DFT results

When YAlPAs [R3m] is calculated with MACE-MPA-0+D3(BJ) (machine-learned potential) (remark: without LO-TO splitting), the ω_max(Γ) is 399 1/cm.
When Pt2Mo-type Ni2V [Immm] is calculated with optB88-vdW, the computed bandgap is 0.00 eV.
When Pb3As4 [P-43m] is calculated with PET-OMat-S (machine-learned potential), the softest optical mode frequency at q = 0 (negative if unstable) is 59.35 1/cm.
When Cd4SSe2Te [R3m] is calculated with DFT-PBEsol, the bulk elastic modulus is 50 GPa.
We ran rVV10 on Se5Zr [Cmcm] (-1.6% [001] uniaxial strain) and found that its volume per atom is 26.9 A^3/atom.
We ran DFT (LDA) on ordered Mo0.5W0.5Fe4 [Cmmm] and found that its magnetic moment is 1.68 Bohr magnetons per atom.
When Ba3SiSe2S2O [Cm] is calculated with DFT-r2SCAN, the low-frequency dielectric constant is 12.9.
When Au2CuSnSr [I-4m2] is calculated with DFT-HSE06, the volume per atom is 22.8 A^3/atom.